Simulation summary

A complex of a carbon-on-oxygen substitution and a carbon-on-oxygen substitution in monoclinic zirconia (charge +1, spin 1/2, on the O site with 3 Zr at a mean 2.09 Å and the O site with 3 Zr at a mean 2.09 Å, about C1 symmetry, nucleus: Zr with 6 O at 2.06 to 2.22 Å and 1 C at 2.38 Å, 2.38 Å from the atom with the most spin) was studied in HSE06 (remark: hardly checked against measurements for such a metal; much of the isotropic part may be the PAW potential's error; the isotropic part is numerically unsure by about 3 MHz; the orbital term is left out, and may be large; the isotropic part lacks core polarization), where its a_iso(⁹¹Zr) equals 12.9 MHz.